Relaxed structures from a DFT study of SiHCl3 adsorbed on fluorinated rutile TiO2(110), with 5.2 terminal F and 5.2 bridging F per nm²

They can include metastable forms and reference structures, such as a clean host or a free molecule. Learned potentials proposed many of the starting structures, and made any amorphous part.

A slab (Cl3F12H13O72SiTi36), relaxed in r2SCAN+rVV10 with the first 54 atoms held:
137
Lattice="10.9719 0 0 3.3121 10.4601 0 0 0 32" pbc="T T F"
H 0.694 0.504 5
H 3.074 2.247 5
H 5.455 3.991 5
H 7.835 5.734 5
H 10.216 7.477 5
H 12.597 9.221 5
H 6.2 1.511 5.433
O 2.484 1.582 5.391
O 4.865 3.325 5.391
H 8.581 3.255 5.433
H 10.962 4.998 5.433
O 7.245 5.068 5.391
H 2.371 6.741 5.433
O 9.626 6.812 5.391
H 4.751 8.485 5.433
O 12.007 8.555 5.391
H 7.132 10.228 5.433
O 3.415 10.299 5.391
O 6.676 0.872 6.001
O 9.057 2.615 6.001
O 11.438 4.358 6.001
O 2.846 6.102 6.001
O 5.227 7.845 6.001
O 7.608 9.588 6.001
Ti 0 0 7.27
Ti 5.486 0 7.27
O 9.032 0.152 7.27
O 4.321 1.591 7.27
Ti 2.381 1.743 7.27
Ti 7.867 1.743 7.27
O 11.413 1.895 7.27
O 6.701 3.335 7.27
Ti 4.761 3.487 7.27
Ti 10.247 3.487 7.27
O 2.821 3.639 7.27
O 9.082 5.078 7.27
Ti 1.656 5.23 7.27
Ti 7.142 5.23 7.27
O 5.202 5.382 7.27
O 11.463 6.821 7.27
Ti 4.037 6.973 7.27
Ti 9.523 6.973 7.27
O 7.583 7.125 7.27
O 2.871 8.565 7.27
Ti 6.417 8.717 7.27
Ti 11.903 8.717 7.27
O 9.963 8.869 7.27
O 5.252 10.308 7.27
O 6.676 0.872 8.538
O 9.057 2.615 8.538
O 11.438 4.358 8.538
O 2.846 6.102 8.538
O 5.227 7.845 8.538
O 7.608 9.588 8.538
O 2.406 1.734 9.279
O 4.785 3.477 9.28
O 7.167 5.22 9.279
O 9.547 6.963 9.28
O 11.929 8.707 9.28
O 3.336 10.451 9.28
O 8.619 0.722 10.529
Ti 6.679 0.851 10.499
O 4.76 0.996 10.546
O 11 2.465 10.528
Ti 9.058 2.597 10.498
O 7.14 2.74 10.544
O 2.409 4.209 10.528
Ti 11.441 4.337 10.498
O 9.522 4.484 10.544
O 4.79 5.952 10.529
Ti 2.848 6.085 10.498
O 11.902 6.227 10.544
O 7.171 7.696 10.529
Ti 5.231 7.824 10.499
O 3.313 7.971 10.545
O 9.551 9.438 10.528
Ti 7.61 9.57 10.501
O 5.693 9.714 10.546
Ti 1.157 0.824 10.573
Ti 3.541 2.57 10.567
Ti 5.921 4.312 10.576
Ti 8.303 6.056 10.569
Ti 10.681 7.798 10.576
Ti 13.062 9.541 10.571
O 2.395 1.737 11.82
O 4.778 3.476 11.819
O 7.157 5.222 11.82
O 9.537 6.966 11.821
O 11.917 8.709 11.821
O 3.329 10.449 11.82
O 6.694 0.844 12.523
O 9.075 2.594 12.517
O 11.459 4.338 12.518
O 2.869 6.085 12.518
O 5.255 7.825 12.523
O 7.631 9.564 12.528
Ti 7.933 1.659 13.708
Ti 10.316 3.399 13.709
Ti 1.726 5.144 13.709
Ti 4.105 6.889 13.71
Ti 6.485 8.63 13.722
Ti 8.867 10.373 13.723
O 9.032 0.161 13.781
O 4.357 1.546 13.806
O 11.405 1.902 13.764
O 6.738 3.287 13.788
O 2.829 3.656 13.764
O 9.121 5.032 13.788
O 5.205 5.393 13.781
O 11.505 6.778 13.789
O 7.585 7.133 13.797
O 2.914 8.523 13.792
O 9.964 8.876 13.797
O 5.294 10.267 13.806
Ti 2.44 1.67 13.887
Ti 4.82 3.415 13.904
Ti 7.204 5.154 13.898
Ti 9.585 6.896 13.906
Ti 11.965 8.641 13.901
Ti 3.369 10.388 13.904
F 6.698 0.862 15.019
F 9.076 2.596 15.016
F 11.46 4.336 15.015
F 2.867 6.083 15.017
F 5.239 7.828 15.02
F 7.626 9.57 15.027
F 2.333 1.822 15.634
F 10.97 0.02 15.656
F 4.757 3.502 15.655
F 7.146 5.205 15.653
F 9.551 6.947 15.659
F 11.927 8.719 15.655
Cl 7.073 7.474 17.792
Cl 9.689 9.51 17.766
Cl 3.315 0.279 18.087
Si 7.846 9.188 18.558
H 7.959 9.065 20.015

A slab (Cl3F12H13O72SiTi36), relaxed in r2SCAN+rVV10 with the first 54 atoms held:
137
Lattice="10.9719 0 0 3.3121 10.4601 0 0 0 32" pbc="T T F"
H 0.694 0.504 5
H 3.074 2.247 5
H 5.455 3.991 5
H 7.835 5.734 5
H 10.216 7.477 5
H 12.597 9.221 5
H 6.2 1.511 5.433
O 2.484 1.582 5.391
O 4.865 3.325 5.391
H 8.581 3.255 5.433
H 10.962 4.998 5.433
O 7.245 5.068 5.391
H 2.371 6.741 5.433
O 9.626 6.812 5.391
H 4.751 8.485 5.433
O 12.007 8.555 5.391
H 7.132 10.228 5.433
O 3.415 10.299 5.391
O 6.676 0.872 6.001
O 9.057 2.615 6.001
O 11.438 4.358 6.001
O 2.846 6.102 6.001
O 5.227 7.845 6.001
O 7.608 9.588 6.001
Ti 0 0 7.27
Ti 5.486 0 7.27
O 9.032 0.152 7.27
O 4.321 1.591 7.27
Ti 2.381 1.743 7.27
Ti 7.867 1.743 7.27
O 11.413 1.895 7.27
O 6.701 3.335 7.27
Ti 4.761 3.487 7.27
Ti 10.247 3.487 7.27
O 2.821 3.639 7.27
O 9.082 5.078 7.27
Ti 1.656 5.23 7.27
Ti 7.142 5.23 7.27
O 5.202 5.382 7.27
O 11.463 6.821 7.27
Ti 4.037 6.973 7.27
Ti 9.523 6.973 7.27
O 7.583 7.125 7.27
O 2.871 8.565 7.27
Ti 6.417 8.717 7.27
Ti 11.903 8.717 7.27
O 9.963 8.869 7.27
O 5.252 10.308 7.27
O 6.676 0.872 8.538
O 9.057 2.615 8.538
O 11.438 4.358 8.538
O 2.846 6.102 8.538
O 5.227 7.845 8.538
O 7.608 9.588 8.538
O 2.405 1.734 9.28
O 4.787 3.477 9.278
O 7.167 5.221 9.28
O 9.548 6.964 9.28
O 11.928 8.707 9.281
O 3.337 10.45 9.28
O 8.619 0.722 10.529
Ti 6.679 0.853 10.501
O 4.761 0.999 10.545
O 10.999 2.466 10.53
Ti 9.06 2.594 10.499
O 7.141 2.741 10.545
O 2.408 4.209 10.528
Ti 11.44 4.339 10.498
O 9.521 4.484 10.544
O 4.79 5.953 10.528
Ti 2.85 6.081 10.498
O 11.902 6.228 10.544
O 7.171 7.697 10.53
Ti 5.23 7.827 10.498
O 3.311 7.972 10.544
O 9.552 9.44 10.529
Ti 7.612 9.568 10.499
O 5.693 9.715 10.545
Ti 1.16 0.826 10.57
Ti 3.539 2.569 10.574
Ti 5.921 4.313 10.568
Ti 8.301 6.055 10.575
Ti 10.682 7.799 10.57
Ti 13.062 9.542 10.576
O 2.395 1.738 11.82
O 4.773 3.483 11.818
O 7.155 5.224 11.82
O 9.535 6.97 11.821
O 11.916 8.714 11.823
O 3.324 10.456 11.821
O 6.696 0.854 12.528
O 9.071 2.594 12.523
O 11.454 4.342 12.518
O 2.865 6.086 12.518
O 5.247 7.831 12.518
O 7.633 9.575 12.523
Ti 5.451 0.056 13.722
Ti 7.832 1.798 13.722
Ti 10.211 3.543 13.708
Ti 12.594 5.284 13.708
Ti 4.004 7.028 13.708
Ti 6.383 8.774 13.709
O 9.03 0.165 13.825
O 4.361 1.558 13.779
O 11.409 1.909 13.808
O 6.733 3.295 13.779
O 2.813 3.653 13.794
O 9.114 5.036 13.761
O 5.202 5.402 13.794
O 11.498 6.78 13.759
O 7.581 7.141 13.808
O 2.911 8.527 13.759
O 9.963 8.882 13.825
O 5.293 10.273 13.761
Ti 10.947 0.041 13.898
Ti 2.352 1.788 13.903
Ti 4.733 3.533 13.895
Ti 7.116 5.274 13.903
Ti 9.498 7.016 13.898
Ti 11.88 8.756 13.905
F 6.687 0.867 15.027
F 9.07 2.618 15.02
F 11.447 4.353 15.016
F 2.858 6.095 15.015
F 5.238 7.841 15.016
F 7.61 9.584 15.02
F 4.771 3.486 15.649
F 9.579 6.881 15.648
F 3.395 10.388 15.648
F 2.429 1.694 15.654
F 7.186 5.178 15.654
F 11.986 8.618 15.651
Cl 8.847 0.728 17.738
Cl 9.488 9.224 17.735
Cl 5.831 2.031 18.152
Si 7.008 0.429 18.548
H 7.139 0.25 19.997

A slab (Cl3F12H13O72SiTi36), relaxed in r2SCAN+rVV10 with the first 54 atoms held:
137
Lattice="10.9719 0 0 3.3121 10.4601 0 0 0 32" pbc="T T F"
H 0.694 0.504 5
H 3.074 2.247 5
H 5.455 3.991 5
H 7.835 5.734 5
H 10.216 7.477 5
H 12.597 9.221 5
H 6.2 1.511 5.433
O 2.484 1.582 5.391
O 4.865 3.325 5.391
H 8.581 3.255 5.433
H 10.962 4.998 5.433
O 7.245 5.068 5.391
H 2.371 6.741 5.433
O 9.626 6.812 5.391
H 4.751 8.485 5.433
O 12.007 8.555 5.391
H 7.132 10.228 5.433
O 3.415 10.299 5.391
O 6.676 0.872 6.001
O 9.057 2.615 6.001
O 11.438 4.358 6.001
O 2.846 6.102 6.001
O 5.227 7.845 6.001
O 7.608 9.588 6.001
Ti 0 0 7.27
Ti 5.486 0 7.27
O 9.032 0.152 7.27
O 4.321 1.591 7.27
Ti 2.381 1.743 7.27
Ti 7.867 1.743 7.27
O 11.413 1.895 7.27
O 6.701 3.335 7.27
Ti 4.761 3.487 7.27
Ti 10.247 3.487 7.27
O 2.821 3.639 7.27
O 9.082 5.078 7.27
Ti 1.656 5.23 7.27
Ti 7.142 5.23 7.27
O 5.202 5.382 7.27
O 11.463 6.821 7.27
Ti 4.037 6.973 7.27
Ti 9.523 6.973 7.27
O 7.583 7.125 7.27
O 2.871 8.565 7.27
Ti 6.417 8.717 7.27
Ti 11.903 8.717 7.27
O 9.963 8.869 7.27
O 5.252 10.308 7.27
O 6.676 0.872 8.538
O 9.057 2.615 8.538
O 11.438 4.358 8.538
O 2.846 6.102 8.538
O 5.227 7.845 8.538
O 7.608 9.588 8.538
O 2.406 1.734 9.279
O 4.785 3.478 9.28
O 7.167 5.221 9.279
O 9.547 6.964 9.28
O 11.929 8.708 9.279
O 3.337 10.451 9.28
O 8.619 0.722 10.529
Ti 6.678 0.851 10.499
O 4.76 0.997 10.546
O 11 2.465 10.528
Ti 9.057 2.596 10.498
O 7.14 2.74 10.544
O 2.41 4.21 10.528
Ti 11.44 4.337 10.498
O 9.522 4.484 10.544
O 4.79 5.953 10.529
Ti 2.847 6.084 10.498
O 11.902 6.228 10.544
O 7.171 7.696 10.529
Ti 5.231 7.824 10.499
O 3.313 7.972 10.545
O 9.551 9.438 10.529
Ti 7.609 9.569 10.501
O 5.693 9.715 10.546
Ti 1.157 0.824 10.574
Ti 3.541 2.57 10.567
Ti 5.92 4.312 10.577
Ti 8.301 6.055 10.57
Ti 10.68 7.797 10.576
Ti 13.061 9.541 10.571
O 2.395 1.737 11.82
O 4.778 3.476 11.82
O 7.157 5.223 11.82
O 9.537 6.966 11.821
O 11.918 8.709 11.821
O 3.329 10.45 11.82
O 6.695 0.845 12.523
O 9.075 2.595 12.518
O 11.459 4.338 12.518
O 2.869 6.085 12.518
O 5.256 7.826 12.523
O 7.632 9.565 12.528
Ti 7.933 1.659 13.709
Ti 10.316 3.4 13.709
Ti 1.726 5.144 13.709
Ti 4.104 6.89 13.709
Ti 6.486 8.631 13.723
Ti 8.867 10.374 13.722
O 9.032 0.161 13.781
O 4.357 1.546 13.806
O 11.405 1.902 13.764
O 6.739 3.289 13.79
O 2.828 3.656 13.764
O 9.121 5.033 13.789
O 5.205 5.393 13.781
O 11.505 6.778 13.789
O 7.586 7.134 13.797
O 2.915 8.523 13.79
O 9.965 8.877 13.797
O 5.295 10.268 13.806
Ti 2.44 1.671 13.888
Ti 4.82 3.416 13.905
Ti 7.204 5.154 13.9
Ti 9.584 6.897 13.906
Ti 11.965 8.641 13.899
Ti 3.369 10.389 13.904
F 6.698 0.863 15.02
F 9.077 2.597 15.017
F 11.46 4.337 15.015
F 2.867 6.084 15.016
F 5.239 7.828 15.02
F 7.628 9.572 15.027
F 2.332 1.822 15.634
F 10.97 0.019 15.656
F 4.756 3.503 15.656
F 7.145 5.212 15.655
F 9.552 6.948 15.659
F 11.933 8.716 15.654
Cl 7.076 7.538 17.777
Cl 9.752 9.496 17.78
Cl 3.418 0.354 18.094
Si 7.897 9.223 18.56
H 7.997 9.085 20.016

A slab (Cl3F12H13O72SiTi36), relaxed in r2SCAN+rVV10 with the first 54 atoms held:
137
Lattice="10.9719 0 0 3.3121 10.4601 0 0 0 32" pbc="T T F"
H 0.694 0.504 5
H 3.074 2.247 5
H 5.455 3.991 5
H 7.835 5.734 5
H 10.216 7.477 5
H 12.597 9.221 5
H 6.2 1.511 5.433
O 2.484 1.582 5.391
O 4.865 3.325 5.391
H 8.581 3.255 5.433
H 10.962 4.998 5.433
O 7.245 5.068 5.391
H 2.371 6.741 5.433
O 9.626 6.812 5.391
H 4.751 8.485 5.433
O 12.007 8.555 5.391
H 7.132 10.228 5.433
O 3.415 10.299 5.391
O 6.676 0.872 6.001
O 9.057 2.615 6.001
O 11.438 4.358 6.001
O 2.846 6.102 6.001
O 5.227 7.845 6.001
O 7.608 9.588 6.001
Ti 0 0 7.27
Ti 5.486 0 7.27
O 9.032 0.152 7.27
O 4.321 1.591 7.27
Ti 2.381 1.743 7.27
Ti 7.867 1.743 7.27
O 11.413 1.895 7.27
O 6.701 3.335 7.27
Ti 4.761 3.487 7.27
Ti 10.247 3.487 7.27
O 2.821 3.639 7.27
O 9.082 5.078 7.27
Ti 1.656 5.23 7.27
Ti 7.142 5.23 7.27
O 5.202 5.382 7.27
O 11.463 6.821 7.27
Ti 4.037 6.973 7.27
Ti 9.523 6.973 7.27
O 7.583 7.125 7.27
O 2.871 8.565 7.27
Ti 6.417 8.717 7.27
Ti 11.903 8.717 7.27
O 9.963 8.869 7.27
O 5.252 10.308 7.27
O 6.676 0.872 8.538
O 9.057 2.615 8.538
O 11.438 4.358 8.538
O 2.846 6.102 8.538
O 5.227 7.845 8.538
O 7.608 9.588 8.538
O 2.405 1.735 9.28
O 4.786 3.479 9.28
O 7.167 5.222 9.279
O 9.547 6.965 9.28
O 11.928 8.708 9.28
O 3.337 10.452 9.28
O 8.619 0.723 10.53
Ti 6.674 0.852 10.498
O 4.761 0.998 10.544
O 11 2.466 10.53
Ti 9.054 2.597 10.498
O 7.141 2.741 10.544
O 2.409 4.21 10.53
Ti 11.436 4.339 10.498
O 9.522 4.485 10.544
O 4.79 5.953 10.53
Ti 2.843 6.084 10.498
O 11.902 6.228 10.544
O 7.17 7.696 10.531
Ti 5.225 7.825 10.496
O 3.311 7.971 10.543
O 9.551 9.439 10.529
Ti 7.605 9.571 10.498
O 5.692 9.715 10.545
Ti 1.156 0.827 10.573
Ti 3.537 2.571 10.573
Ti 5.917 4.314 10.574
Ti 8.299 6.059 10.57
Ti 10.681 7.803 10.573
Ti 13.06 9.545 10.575
O 2.396 1.735 11.821
O 4.778 3.477 11.82
O 7.157 5.223 11.82
O 9.539 6.965 11.821
O 11.918 8.709 11.822
O 3.328 10.45 11.822
O 6.694 0.852 12.522
O 9.076 2.597 12.52
O 11.457 4.34 12.52
O 2.867 6.086 12.521
O 5.244 7.827 12.52
O 7.63 9.573 12.521
Ti 7.934 1.662 13.71
Ti 10.315 3.403 13.713
Ti 1.723 5.147 13.71
Ti 4.103 6.889 13.716
Ti 6.481 8.635 13.704
Ti 8.867 10.379 13.72
O 9.031 0.164 13.778
O 4.358 1.549 13.806
O 11.41 1.907 13.773
O 6.739 3.293 13.798
O 2.824 3.654 13.772
O 9.119 5.035 13.794
O 5.201 5.394 13.778
O 11.503 6.781 13.796
O 7.584 7.138 13.782
O 2.91 8.524 13.805
O 9.961 8.88 13.786
O 5.29 10.267 13.806
Ti 2.439 1.673 13.902
Ti 4.82 3.417 13.905
Ti 7.202 5.16 13.897
Ti 9.582 6.902 13.897
Ti 11.961 8.646 13.908
Ti 3.369 10.39 13.906
F 6.698 0.859 15.019
F 9.076 2.598 15.018
F 11.457 4.341 15.017
F 2.865 6.083 15.02
F 5.249 7.823 15.018
F 7.621 9.568 15.014
F 2.359 1.795 15.65
F 10.959 0.031 15.657
F 4.755 3.51 15.656
F 7.137 5.246 15.652
F 9.534 6.971 15.653
F 11.9 8.736 15.659
H 7.38 7.468 17.087
Cl 9.173 9.592 17.84
Cl 5.855 9.793 17.773
Si 7.439 8.552 18.07
Cl 7.366 7.779 19.943

A slab (Cl3F12H13O72SiTi36), relaxed in r2SCAN+rVV10 with the first 54 atoms held:
137
Lattice="10.9719 0 0 3.3121 10.4601 0 0 0 32" pbc="T T F"
H 0.694 0.504 5
H 3.074 2.247 5
H 5.455 3.991 5
H 7.835 5.734 5
H 10.216 7.477 5
H 12.597 9.221 5
H 6.2 1.511 5.433
O 2.484 1.582 5.391
O 4.865 3.325 5.391
H 8.581 3.255 5.433
H 10.962 4.998 5.433
O 7.245 5.068 5.391
H 2.371 6.741 5.433
O 9.626 6.812 5.391
H 4.751 8.485 5.433
O 12.007 8.555 5.391
H 7.132 10.228 5.433
O 3.415 10.299 5.391
O 6.676 0.872 6.001
O 9.057 2.615 6.001
O 11.438 4.358 6.001
O 2.846 6.102 6.001
O 5.227 7.845 6.001
O 7.608 9.588 6.001
Ti 0 0 7.27
Ti 5.486 0 7.27
O 9.032 0.152 7.27
O 4.321 1.591 7.27
Ti 2.381 1.743 7.27
Ti 7.867 1.743 7.27
O 11.413 1.895 7.27
O 6.701 3.335 7.27
Ti 4.761 3.487 7.27
Ti 10.247 3.487 7.27
O 2.821 3.639 7.27
O 9.082 5.078 7.27
Ti 1.656 5.23 7.27
Ti 7.142 5.23 7.27
O 5.202 5.382 7.27
O 11.463 6.821 7.27
Ti 4.037 6.973 7.27
Ti 9.523 6.973 7.27
O 7.583 7.125 7.27
O 2.871 8.565 7.27
Ti 6.417 8.717 7.27
Ti 11.903 8.717 7.27
O 9.963 8.869 7.27
O 5.252 10.308 7.27
O 6.676 0.872 8.538
O 9.057 2.615 8.538
O 11.438 4.358 8.538
O 2.846 6.102 8.538
O 5.227 7.845 8.538
O 7.608 9.588 8.538
O 2.402 1.735 9.299
O 4.781 3.479 9.309
O 7.16 5.221 9.306
O 9.548 6.967 9.307
O 11.921 8.71 9.302
O 3.33 10.452 9.306
O 8.626 0.72 10.54
Ti 1.261 0.899 10.502
Ti 6.685 0.866 10.479
O 11.005 2.462 10.534
Ti 9.071 2.603 10.482
O 2.414 4.211 10.542
Ti 11.451 4.345 10.478
Ti 5.967 4.352 10.537
O 4.791 5.955 10.546
Ti 2.855 6.094 10.475
O 7.172 7.696 10.539
Ti 5.235 7.843 10.478
O 3.308 7.985 10.541
O 9.555 9.437 10.544
Ti 7.624 9.571 10.478
Ti 13.08 9.56 10.492
O 5.686 9.724 10.545
O 4.757 1.004 10.556
Ti 3.619 2.629 10.644
O 7.141 2.746 10.553
O 9.522 4.493 10.553
Ti 8.321 6.071 10.626
O 11.899 6.236 10.552
Ti 10.668 7.787 10.568
O 2.384 1.738 11.841
O 4.779 3.479 11.846
O 7.159 5.224 11.845
O 9.53 6.975 11.846
O 11.941 8.716 11.849
O 3.328 10.456 11.858
O 6.693 0.846 12.521
O 9.086 2.608 12.524
O 11.455 4.342 12.528
O 2.859 6.109 12.518
O 5.237 7.84 12.523
O 7.604 9.578 12.53
Ti 5.47 0.023 13.702
Ti 0.052 0.116 13.68
Ti 7.91 1.696 13.719
Ti 10.239 3.515 13.715
Ti 1.668 5.229 13.721
Ti 4.15 6.828 13.684
F 2.936 8.53 13.743
Ti 6.424 8.709 13.736
O 9.051 0.159 13.796
O 4.351 1.55 13.801
O 6.746 3.28 13.806
O 2.825 3.678 13.811
O 9.123 5.046 13.818
O 5.208 5.377 13.791
O 11.477 6.796 13.802
O 7.558 7.144 13.828
Ti 11.774 8.693 13.762
O 9.945 8.891 13.831
Ti 2.412 1.773 13.912
O 11.394 1.912 13.854
Ti 4.802 3.431 13.938
Ti 7.19 5.175 13.925
O 5.253 10.28 13.851
Ti 9.491 6.957 13.97
F 6.694 0.851 15.031
F 9.07 2.604 15.038
F 11.454 4.36 15.038
F 2.867 6.159 15.014
F 5.178 7.832 15.026
F 7.621 9.586 15.039
F 12.136 8.716 15.582
F 2.412 1.754 15.678
F 4.785 3.484 15.693
F 7.137 5.213 15.682
F 9.548 6.975 15.723
O 14.122 10.229 15.835
H 13.317 9.627 15.868
Si 0.328 0.134 17.38
Cl 11.137 2.116 17.685
Cl 5.51 9.923 17.686
Cl 13.327 9.61 18.591

A slab (Cl3F12H13O72SiTi36, net moment 1 μB), relaxed in r2SCAN+rVV10 with the first 54 atoms held:
137
Lattice="10.9719 0 0 3.3121 10.4601 0 0 0 32" pbc="T T F"
H 0.694 0.504 5
H 3.074 2.247 5
H 5.455 3.991 5
H 7.835 5.734 5
H 10.216 7.477 5
H 12.597 9.221 5
H 6.2 1.511 5.433
O 2.484 1.582 5.391
O 4.865 3.325 5.391
H 8.581 3.255 5.433
H 10.962 4.998 5.433
O 7.245 5.068 5.391
H 2.371 6.741 5.433
O 9.626 6.812 5.391
H 4.751 8.485 5.433
O 12.007 8.555 5.391
H 7.132 10.228 5.433
O 3.415 10.299 5.391
O 6.676 0.872 6.001
O 9.057 2.615 6.001
O 11.438 4.358 6.001
O 2.846 6.102 6.001
O 5.227 7.845 6.001
O 7.608 9.588 6.001
Ti 0 0 7.27
Ti 5.486 0 7.27
O 9.032 0.152 7.27
O 4.321 1.591 7.27
Ti 2.381 1.743 7.27
Ti 7.867 1.743 7.27
O 11.413 1.895 7.27
O 6.701 3.335 7.27
Ti 4.761 3.487 7.27
Ti 10.247 3.487 7.27
O 2.821 3.639 7.27
O 9.082 5.078 7.27
Ti 1.656 5.23 7.27
Ti 7.142 5.23 7.27
O 5.202 5.382 7.27
O 11.463 6.821 7.27
Ti 4.037 6.973 7.27
Ti 9.523 6.973 7.27
O 7.583 7.125 7.27
O 2.871 8.565 7.27
Ti 6.417 8.717 7.27
Ti 11.903 8.717 7.27
O 9.963 8.869 7.27
O 5.252 10.308 7.27
O 6.676 0.872 8.538
O 9.057 2.615 8.538
O 11.438 4.358 8.538
O 2.846 6.102 8.538
O 5.227 7.845 8.538
O 7.608 9.588 8.538
O 2.402 1.736 9.304
O 4.78 3.479 9.314
O 7.159 5.221 9.311
O 9.546 6.967 9.312
O 11.919 8.71 9.306
O 3.329 10.452 9.312
O 8.626 0.719 10.542
Ti 1.261 0.899 10.503
Ti 6.688 0.864 10.469
O 11.004 2.462 10.538
Ti 9.07 2.606 10.471
O 2.412 4.21 10.544
Ti 11.454 4.344 10.468
Ti 5.965 4.351 10.54
O 4.79 5.955 10.549
Ti 2.855 6.095 10.463
O 7.171 7.696 10.542
Ti 5.236 7.844 10.464
O 3.307 7.986 10.543
O 9.555 9.437 10.547
Ti 7.624 9.571 10.468
Ti 13.079 9.558 10.489
O 5.685 9.725 10.547
O 4.756 1.004 10.558
Ti 3.619 2.627 10.643
O 7.14 2.746 10.555
O 9.52 4.492 10.555
Ti 8.319 6.069 10.624
O 11.898 6.236 10.554
Ti 10.666 7.785 10.57
O 2.383 1.737 11.846
O 4.778 3.479 11.85
O 7.159 5.224 11.85
O 9.531 6.975 11.852
O 11.94 8.718 11.855
O 3.327 10.457 11.865
O 6.691 0.849 12.523
O 9.085 2.609 12.526
O 11.452 4.345 12.529
O 2.858 6.107 12.52
O 5.238 7.842 12.524
O 7.603 9.581 12.531
Ti 5.465 0.027 13.699
Ti 0.043 0.119 13.679
Ti 7.901 1.707 13.715
Ti 10.238 3.519 13.712
Ti 12.627 5.249 13.719
Ti 4.149 6.83 13.678
F 2.935 8.53 13.743
Ti 6.411 8.724 13.736
O 9.051 0.16 13.801
O 4.348 1.554 13.806
O 6.744 3.283 13.807
O 2.824 3.675 13.814
O 9.119 5.05 13.822
O 5.21 5.376 13.79
O 11.479 6.801 13.802
O 7.56 7.143 13.833
Ti 11.771 8.707 13.762
O 9.944 8.892 13.832
Ti 2.409 1.788 13.909
O 11.394 1.913 13.854
Ti 4.795 3.437 13.937
Ti 7.187 5.181 13.924
O 5.25 10.281 13.853
Ti 9.478 6.962 13.965
F 6.692 0.853 15.031
F 9.069 2.605 15.038
F 11.453 4.359 15.039
F 2.869 6.16 15.014
F 5.177 7.83 15.026
F 7.622 9.586 15.04
F 12.134 8.716 15.582
F 2.406 1.754 15.676
F 4.786 3.487 15.692
F 7.134 5.211 15.682
F 9.554 6.975 15.719
O 14.127 10.22 15.837
H 13.32 9.622 15.872
Si 0.348 0.118 17.379
Cl 11.142 2.094 17.703
Cl 5.539 9.92 17.655
Cl 13.372 9.57 18.597

A slab (F12H12O72Ti36), relaxed in r2SCAN+rVV10 with the first 54 atoms held:
132
Lattice="10.9719 0 0 3.3121 10.4601 0 0 0 28" pbc="T T F"
H 0.694 0.504 5
H 3.074 2.247 5
H 5.455 3.991 5
H 7.835 5.734 5
H 10.216 7.477 5
H 12.597 9.221 5
H 6.2 1.511 5.433
O 2.484 1.582 5.391
O 4.865 3.325 5.391
H 8.581 3.255 5.433
H 10.962 4.998 5.433
O 7.245 5.068 5.391
H 2.371 6.741 5.433
O 9.626 6.812 5.391
H 4.751 8.485 5.433
O 12.007 8.555 5.391
H 7.132 10.228 5.433
O 3.415 10.299 5.391
O 6.676 0.872 6.001
O 9.057 2.615 6.001
O 11.438 4.358 6.001
O 2.846 6.102 6.001
O 5.227 7.845 6.001
O 7.608 9.588 6.001
Ti 0 0 7.27
Ti 5.486 0 7.27
O 9.032 0.152 7.27
O 4.321 1.591 7.27
Ti 2.381 1.743 7.27
Ti 7.867 1.743 7.27
O 11.413 1.895 7.27
O 6.701 3.335 7.27
Ti 4.761 3.487 7.27
Ti 10.247 3.487 7.27
O 2.821 3.639 7.27
O 9.082 5.078 7.27
Ti 1.656 5.23 7.27
Ti 7.142 5.23 7.27
O 5.202 5.382 7.27
O 11.463 6.821 7.27
Ti 4.037 6.973 7.27
Ti 9.523 6.973 7.27
O 7.583 7.125 7.27
O 2.871 8.565 7.27
Ti 6.417 8.717 7.27
Ti 11.903 8.717 7.27
O 9.963 8.869 7.27
O 5.252 10.308 7.27
O 6.676 0.872 8.538
O 9.057 2.615 8.538
O 11.438 4.358 8.538
O 2.846 6.102 8.538
O 5.227 7.845 8.538
O 7.608 9.588 8.538
O 2.415 1.743 9.277
O 4.783 3.475 9.279
O 7.166 5.221 9.281
O 9.55 6.963 9.281
O 11.91 8.699 9.278
O 3.335 10.45 9.269
O 8.617 0.725 10.53
Ti 6.694 0.852 10.495
O 4.762 0.998 10.548
O 11.003 2.47 10.529
Ti 3.566 2.584 10.542
Ti 9.06 2.614 10.497
O 7.145 2.742 10.546
O 2.413 4.215 10.534
Ti 11.46 4.332 10.498
O 9.524 4.485 10.547
O 4.792 5.956 10.534
Ti 2.85 6.101 10.492
O 11.904 6.228 10.549
O 7.17 7.698 10.529
Ti 5.242 7.831 10.496
Ti 10.728 7.829 10.532
O 3.313 7.973 10.532
O 9.552 9.44 10.537
Ti 7.615 9.577 10.497
O 5.696 9.716 10.544
Ti 1.176 0.839 10.615
Ti 5.952 4.341 10.572
Ti 8.338 6.082 10.587
Ti 13.133 9.597 10.588
O 2.392 1.741 11.826
O 4.786 3.485 11.815
O 7.158 5.22 11.82
O 9.528 6.975 11.817
O 11.933 8.707 11.831
O 3.321 10.454 11.781
O 6.693 0.85 12.52
O 9.094 2.592 12.528
O 11.458 4.34 12.524
O 2.876 6.111 12.518
O 5.234 7.838 12.526
O 7.61 9.573 12.527
Ti 5.451 0.04 13.693
Ti 7.887 1.726 13.723
Ti 10.287 3.464 13.711
Ti 12.573 5.338 13.717
Ti 4.163 6.819 13.689
O 11.485 6.788 13.717
Ti 6.351 8.807 13.743
O 8.98 0.16 13.84
O 4.354 1.557 13.76
O 6.747 3.28 13.764
O 2.843 3.666 13.794
O 9.119 5.043 13.792
O 5.218 5.38 13.768
O 7.568 7.107 13.818
F 2.923 8.528 13.76
Ti 11.773 8.782 13.829
O 9.934 8.896 13.8
O 5.308 10.281 13.821
Ti 2.358 1.838 13.896
O 11.42 1.966 13.873
Ti 4.771 3.431 13.873
Ti 7.222 5.173 13.91
Ti 9.434 6.976 13.883
Ti 10.974 0.042 14.227
F 6.653 0.874 15.017
F 9.064 2.618 15.023
F 11.455 4.402 15.021
F 2.866 6.141 15
F 5.193 7.833 15.015
F 7.633 9.577 15.022
F 2.478 1.715 15.644
F 4.821 3.483 15.628
F 9.61 6.955 15.632
F 12.04 8.569 15.556
F 7.129 5.172 15.661
O 3.337 10.421 15.822
